We ran r2SCAN+rVV10 on CdBiSb [P3m1] and found that its reflectivity (450 nm) is 80 %, its reflectivity (550 nm) is 78 %, its reflectivity (633 nm) is 75 % and its reflectivity (650 nm) is 76 %.
When orthorhombic Cr₃C₂ is calculated with r2SCAN, the reflectivity (450 nm) is 54 %, the reflectivity (550 nm) is 57 %, the reflectivity (633 nm) is 57 % and the reflectivity (650 nm) is 57 %.
When BaLa3 [P4/mmm] is calculated with r2SCAN, the reflectivity (450 nm) is 65 %, the reflectivity (550 nm) is 63 %, the reflectivity (633 nm) is 65 % and the reflectivity (650 nm) is 65 %.
We ran r2SCAN on Sc₂MgAg₂ [#127] and found that its reflectivity (450 nm) is 55 %, its reflectivity (550 nm) is 58 %, its reflectivity (633 nm) is 60 % and its reflectivity (650 nm) is 60 %.
We ran r2SCAN on La₈Al₂Sn [#71] and found that its reflectivity (450 nm) is 61 %, its reflectivity (550 nm) is 62 %, its reflectivity (633 nm) is 63 % and its reflectivity (650 nm) is 64 %.
We ran r2SCAN on HfTiMoCu [F-43m] and found that its reflectivity (450 nm) is 52 %, its reflectivity (550 nm) is 58 %, its reflectivity (633 nm) is 59 % and its reflectivity (650 nm) is 60 %.
When Ag2CuGeSe4 [I-4] is calculated with r2SCAN, the reflectivity (450 nm) is 20 %, the reflectivity (550 nm) is 23 %, the reflectivity (633 nm) is 23 % and the reflectivity (650 nm) is 24 %.
When SrHf4S8 [C2/m] is calculated with r2SCAN+rVV10, the reflectivity (450 nm) is 31 %, the reflectivity (550 nm) is 18 %, the reflectivity (633 nm) is 13 % and the reflectivity (650 nm) is 12 %.